(1-102) face of alpha-phase Al<sub>2</sub>O<sub>3</sub>, hydroxylated to 4.1 terminally bound and 4.1 bridge-bonded OH per nm², surface Al atom (bonded to 5 O; 1.8 Å below the surface's top heavy atom; one of 5 alike) | r2SCAN on r2SCAN+rVV10 geometries | Bader charge of Al (ground state): 2.49 e | Bader charge of Al (with the core hole, counting its charge): 2.90 e
gaseous WCl5(OiPr), name: pentachloro(isopropoxo)tungsten | ωB97X-D3(BJ) | Hirshfeld charge on the W atom: 0.62 e | least positive Hirshfeld charge on one Cl atom: -0.15 e | most positive Hirshfeld charge on one Cl atom: -0.12 e | Hirshfeld charge on the isopropoxo ligand: 0.08 e
elementary step *C<sub>6</sub>H<sub>6</sub> → *cyclo[CCHCHCHCHCH] + *H on the Ru(0001) facet | RPBE//rev-vdW-DF2 | activation barrier from the adsorbed reactant: 0.89 eV | energy of the transition state relative to the gas-phase reactant: 0.25 eV
Ga1 In1 O4 Zn1 (P2/m), defect pair of the F interstitial and the H interstitial, row-type Ga/Zn arrangement, net charge: 0, defect symmetry: C1 | RPBE at r2SCAN's lattice | bond length H-O (at the defect, 84-site cell, one k-point): 0.977 Å | distance H···F (to the nearest acceptor that the defect's H faces, 84-site cell, one k-point): 2.14 Å | bond length F-Ga (at the defect, 84-site cell, one k-point): 1.949 Å
H-covered Si(001)-2×1, strained by +1.5% in its plane, reaction H(g) + H* → H2(g) (abstraction by a radical) at a surface Si atom, 2.44 nm² cell | RPBE//r2SCAN+rVV10 (remark: not checked against measurements) | reaction energy (from the separated reactants to the separated products): -1.23 eV | reaction energy (from the separated reactants to the adsorbed products, before desorption): -1.23 eV | desorption energy of the gaseous product: 0.00 eV
cubic Y<sub>2</sub>O<sub>3</sub> (Ia-3), B replacing O | G0W0 from r2SCAN + r2SCAN relaxation energies (remark: an unsure finite-size correction; a charge may not be stable; the host's gap may be too narrow; not converged with the cell's size; not checked against measurements) | transition level above valence band (+5/+4): 2.77 eV
Al1 Ni3 (Pm-3m), H interstitial, most stable position, H coordination: 6 Ni | r2SCAN (remark: run without spin, though r2SCAN would give the crystal moments; rough, from a coarse k-mesh) | relaxation volume: 2.0 Å³
In1 N1 (P6<sub>3</sub>mc), c-type screw dislocation threading along [0001], Burgers vector [0001], line along [0001], core structure: double 6 ring, with its middle columns unbonded, dipole array with cores 21 Å apart | r2SCAN (remark: this method missed its lab check; the cell has little or no gap, so it may not be converged) | core energy above that of the lowest structure in r2SCAN: 0.430 eV/Å
XeF<sub>2</sub> on chlorinated monoclinic HfO<sub>2</sub>(-111) with 2.3 terminal and 6.9 bridging Cl per nm², coverage 0.76 per nm², reacted: split into Xe (unbound) and 2 × F (on Hf), 2 Xe-F bonds opened | RPBE-D3//r2SCAN+rVV10 (remark: not checked against measurements; other products may be lower) | reactive adsorption energy from the gas (negative if exothermic): -3.16 eV
polar Pca2₁ phase of HfO<sub>2</sub> with 6.25 cat.% Ti, (111) layer under equibiaxial strain of +2%, one Hf<sub>30</sub>Ti<sub>2</sub>O<sub>64</sub> special quasi-random cell, domain-wall-free switching through Pbcm with oxygen displaced across the cation layers | PBEsol (remark: not checked against measurements) | switching barrier: 173.6 meV per formula unit | energy of the reversed state relative to the start, with the dopants left in place: 3.7 meV per formula unit | spontaneous polarization (half the charge switched along c): 73.2 μC/cm²
Mo adatom on a free-standing 1H-TaS<sub>2</sub> monolayer containing a single top-layer S vacancy | RPBE on rev-vdW-DF2 geometries (remark: not checked against measurements; a trap on the path costs more to leave; from below, a trap on the path costs more to leave) | barrier to pass through the sheet from where it lands (from above): 2.24 eV | barrier to pass through the sheet from where it lands (from below): 1.95 eV
antiparallel bilayer of GaSe-type AlS on H-MoTe2 in AbA CbbC stacking, stacking listed bottom to top, anions in uppercase, layers strained to a common in-plane lattice constant | rev-vdW-DF2 (remark: not checked against measurements) | valence band maximum relative to the vacuum above: -5.030 eV | conduction band minimum relative to the vacuum above: -4.331 eV
V_O near the a-SiO<sub>2</sub>/a-InGaZnO<sub>4</sub> interface, model 2, z = 1.3 Å into a-InGaZnO<sub>4</sub> (z = 0 at interface 2), bonding neighbors: 2 In, 1 Zn | HSE06 (remark: one site in one model) | net spin moment (charge state +2): 0.00 μB | shortest distance across the vacancy, Zn-In (charge state +2): 3.60 Å
Σ77 (8-23)[11-2] symmetric tilt grain boundary in bcc W | r2SCAN | radius of the largest interstitial hole, to the nearest nucleus: 2.31 Å
the gas-phase dissociative ionization e⁻ + TaEt → Ta + C2H5⁺ + 2 e⁻ | CCSD(T)//ωB97X-D3(BJ) (remark: not checked against measurements; an atom's spin-orbit lowering may be too small) | thermochemical threshold energy at 0 K: 10.37 eV
Co at the Σ5 (310)[001] symmetric tilt grain boundary in fcc Cu, substituting for Cu, 1.24 solute atoms per nm² | r2SCAN + Landauer transport (remark: this method missed its lab check on pure metals' clean boundaries; the functionals differ widely on the added resistance; what a magnetic solute adds depends strongly on the functional; may not be converged) | specific resistance added to the clean boundary's: -0.002 fΩ m² | specific resistance: 0.151 fΩ m² | mean electron reflection probability: 14.7 % | Landauer conductance per area: 0.9756 ×10¹⁵ S/m²